Simulation summary

Task: estimate the DFT-PBEsol result for Mg₂AgBr₅ (Cmcm).
Answer: m_e* 0.29 m_e

Task: estimate the DFT (LDA) result for Sc₂Se₂Te (R3m).
Answer: E_form -1.6 eV per atom

Q: What does DFT-r2SCAN give for RuWO₅ (Amm2) (+1.5% biaxial strain in the (100) plane)?
A: The atomic volume is 13 Å³ per atom.

Q: What does SevenNet-0 (machine-learned potential) give for Co3Cu2Al (C2/m)?
A: The E_form is 0.0 eV per atom.

In experiments on Ga2Te3 (F-43m), the formation enthalpy is -199 kJ/mol (298 K, calorimetry).
Task: estimate the PET-OMat-S (machine-learned potential) result for Ga₂Te₃ (P6₁).
Answer: E_form -0.3 eV per atom

Q: What does DFT-PBEsol give for HMnOBr (Cmc21)?
A: The E_form is -1.1 eV per atom.

Q: What does DFT-PBEsol give for SrPd₄O₈ (R3̄m) (remark: doubtful: the cells may be in different spin or electronic states, so their differences needn't come from the stated change)?
A: The electronic DOS in a window of about ±0.4 eV centered on the Fermi energy is 0.804 states/eV per atom.

Task: estimate the DFT-r2SCAN result for CdZn₄Se₃Te₂ (Cm) (-0.8% biaxial strain in the (001) plane).
Answer: atomic volume 26 Å³ per atom

Q: What does rVV10 give for BiAsSe₃ (R3m) (remark: doubtful: the gap is so narrow that the bands may be inverted)?
A: The m_e* is 0.42 m_e.

Task: estimate the DFT-PBEsol result for NiAs-type NbS (started as NiAs type).
Answer: E_form -1.1 eV per atom

Task: estimate the HSE06+D3(BJ) result for Zr₂SSe₃ (Pmm2) (remark: doubtful: it includes the strain energy of another functional's geometry).
Answer: E_form -1.4 eV per atom

Task: estimate the DFT-PBEsol result for Cu₂ZnSiTe₄ (Ama2).
Answer: median energy of optical transitions 3.006 eV and energy relative to the ordered I4̄2m structure 3.160 meV atom⁻¹

Task: estimate the DFT-PBEsol result for Sc2O3 (C2/m) (+1.2% shear strain between [001] and [010]).
Answer: m_e* 2.46 m_e

Q: What does DFT (LDA) give for MnFe₂Al₄ (R3̄m) (at 5 GPa) (remark: doubtful)?
A: The electronic DOS in a window of about ±0.4 eV centered on the Fermi energy is 0.498 states/eV per atom and the largest single-site spin moment (m_max) is 2.574 Bohr magnetons.

Q: What does LDA (VWN) give for CoAg₆Al (P4/mmm) (+2.25% biaxial strain in the (001) plane)?
A: The electronic DOS in a window of about ±0.4 eV centered on the Fermi energy is 0.644 states/eV per atom and the largest single-site spin moment (m_max) is 1.602 Bohr magnetons.

Q: What does DFT-PBEsol give for TiRu₄Al₃ (Cmmm) (remark: doubtful: it relaxed to a cell whose proportions differ from the given one's by over 8%)?
A: The atomic volume is 13 Å³ per atom.

Q: What does HSE06+D3 give for In2TeSe (P3m1) (P3m1 order with 0% unlike pairs)?
A: The density ρ is 5.470 g/cm^3 and the mean nearest-neighbor separation is 2.738 Å.

Q: What does DFT-HSE06 give for MoIr₃Co₂ (C2/m) (remark: doubtful)?
A: The E_form is 0.0 eV per atom.

Task: estimate the r²SCAN+D3(BJ) result for SeO₂Cl₂ (Fdd2) (at 8 GPa).
Answer: atomic volume 17 Å³ per atom

Task: estimate the TPSSh result for Al₇Sb₅As₂ (R3m) (-1% biaxial strain in the (0001) plane).
Answer: computed minimum direct band gap 1.293 eV

Q: What does BEEF-vdW give for K2LaNb5O15 (P4/mbm)?
A: The m_e* is 0.86 m_e.

Q: What does SevenNet-0 (machine-learned potential) give for Ni2BrCl3 (P-1) (P-1 order with 50% unlike pairs) (remark: doubtful: it includes the strain energy of another functional's geometry)?
A: The E_form is -0.5 eV per atom.

Task: estimate the DFT-r2SCAN result for Nb₄Ag (I4/m) (on the lattice of Mo4Ag).
Answer: mean nearest-neighbor separation 2.729 Å and avg. NN distance at the Nb site (14 neighbors) 2.928 Å

Q: What does DFT (LDA) give for Y₃GeC (Pm3̄m) (on the lattice of Y3SnC)?
A: The electronic DOS in a window of about ±0.2 eV centered on the Fermi energy is 0.463 states/eV per atom.